Calculated properties

We ran transition-state theory on rev-vdW-DF2//r2SCAN+rVV10 on the reaction Ru(dmpd)2 → Ru(dmpd)* + dmpd* (Ru(dmpd)2 = bis(2,4-dimethylpentadienyl)ruthenium) on amorphous HfO2 with 6.7×10¹⁴ OH/cm² (1.19 nm² cell, gas at 10 Pa) (remark: this method missed its lab check on sticking probabilities; a lower path may exist; crowded by its periodic images; one patch of a glass that a learned potential made; other bonds change too; the product can fall back, so it assumes a further step that takes 1 s; the saddle may be that of another motion; with estimated vibrations) and found that its log10 of the net rate per site in s⁻¹, ignoring competing reactions (150 °C) is -32.6, its log10 of the net rate per site in s⁻¹, ignoring competing reactions (250 °C) is -29.1, its log10 of the net rate per site in s⁻¹, ignoring competing reactions (350 °C) is -26.8 and its log10 of the net rate per site in s⁻¹, ignoring competing reactions (450 °C) is -25.1. When the reaction C6H6N* + H2 → aniline + H* at a full inhibitor layer of aniline (bound by aniline + OH* → C6H6N* + H2O; 4.2 per nm²) on model native oxide of Cu: Cu2O(100), bridging OH coverage 5.6 per nm² (1.43 nm² cell, gas at 10 Pa) is calculated with transition-state theory on optB88-vdW//r2SCAN+rVV10 (remark: r2SCAN+rVV10 missed its lab check on layers' densities and losses; a higher saddle may lie on the way; a lower path may exist), the log10 of the net rate per site in s⁻¹, ignoring competing reactions (150 °C) is -15.4, the log10 of the net rate per site in s⁻¹, ignoring competing reactions (250 °C) is -11.8, the log10 of the net rate per site in s⁻¹, ignoring competing reactions (350 °C) is -9.4 and the log10 of the net rate per site in s⁻¹, ignoring competing reactions (450 °C) is -7.7. When the reaction Ru(EtCp)(dmpd) → C14H19Ru* + H* (by C-H scission; Ru(EtCp)(dmpd) = (2,4-dimethylpentadienyl)(ethylcyclopentadienyl)ruthenium) at a full inhibitor layer of 3-hexyne (bound by hexyne → C6H9* + ½ H2; 3.2 per nm²), less one molecule per cell, on bare Ru(0001) slab (1.57 nm² cell, gas at 10 Pa) is calculated with transition-state theory on rev-vdW-DF2//r2SCAN+rVV10 (remark: not checked against measurements; an unconfirmed saddle; assumes that the H is carried off; with estimated vibrations), the log10 of the net rate per site in s⁻¹, ignoring competing reactions (150 °C) is -10.4, the log10 of the net rate per site in s⁻¹, ignoring competing reactions (250 °C) is -8.6 and the log10 of the net rate per site in s⁻¹, ignoring competing reactions (350 °C) is -7.4. We ran transition-state theory on HSE06-D3(BJ)//r2SCAN+rVV10 on the reaction Ru(tmm)(CO)3 → Ru(tmm)(CO)2* + CO (Ru(tmm)(CO)3 = tricarbonyl(trimethylenemethane)ruthenium) at a full inhibitor layer of ethanol (bound by EtOH + OH* → C2H5O* + H2O; 4.1 per nm²) on amorphous TiO2 with 4.1×10¹⁴ OH/cm² (1.46 nm² cell, gas at 10 Pa) (remark: not checked against measurements; one patch of a glass that a learned potential made; with estimated vibrations) and found that its log10 of the net rate per site in s⁻¹, ignoring competing reactions (150 °C) is -17.1, its log10 of the net rate per site in s⁻¹, ignoring competing reactions (250 °C) is -14.0 and its log10 of the net rate per site in s⁻¹, ignoring competing reactions (350 °C) is -11.9.